First-principles data

When the Li-Zr pair (LiGa–ZrGa) in β-gallium oxide (charge 0, spin 1/2, on the Ga site with 4 O at a mean 1.84 Å and the Ga site with 6 O at a mean 2.00 Å, about C1 symmetry, nucleus: Ga with 6 O at 1.92 to 2.07 Å, 2.0 Å from the atom with the most spin) is calculated with HSE06, the integrated spin magnetization in the atom's Voronoi volume is -0.006 electrons, the Ns↑ − Ns↓ in the atom's PAW sphere is -0.003 electrons and the atomic p spin population ρp (PAW sphere) is -0.006 electrons. We ran r²SCAN on the 11 O atoms (those within 4 Å of the defect) at an O vacancy (charge 0; the missing O was bonded to 2 Ga and 1 Zn; nearest metals Ga at 1.5 Å, Ga at 1.6 Å, Zn at 2.3 Å, Zn at 3.3 Å and Ga at 3.6 Å) in amorphous gallium-zinc oxide (1:1 Ga:Zn) (remark: not checked against measurements; a learned potential made the glass) and found that its mean O 1s ΔBE (initial state, same atoms, defective minus defect-free) is 0.00 eV.